Calculations on Cd2AsCl [R3m] with r²SCAN+D3(BJ) yield a heat of formation of -0.5 eV atom⁻¹.
Calculations on trigonal SiGe11 [P3m1] with r²SCAN (remark: doubtful: it includes the strain energy of another functional's geometry) yield a heat of formation of 0.0 eV atom⁻¹.
Calculations on tetragonal SnGeSe4 [P-421m] with PBEsol yield a heat of formation of 0.0 eV atom⁻¹.
Calculations on orthorhombic ZrHf3O8 (zirconium hafnium oxide) [Cmmm] with LDA (remark: doubtful) yield a heat of formation of -3.8 eV atom⁻¹.
Calculations on tetragonal Th2GaH4 (thorium gallium hydride) [I4/mcm] with PBEsol yield a heat of formation of -0.6 eV atom⁻¹.
With MACE-MPA-0 (machine-learned potential), we obtain for tetragonal intermetallic CoPtNi6 [P4/mmm] a heat of formation of 0.0 eV atom⁻¹.
Calculations on tetragonal La2NiTiO6 (lanthanum nickel titanium oxide) [P4/mmm] with RPBE (remark: doubtful: it includes the strain energy of another functional's geometry) yield a heat of formation of -2.6 eV atom⁻¹.
With MACE-MPA-0 (machine-learned potential), we obtain for orthorhombic SnReS4 (tin rhenium sulfide) [Imma] a heat of formation of -0.3 eV atom⁻¹.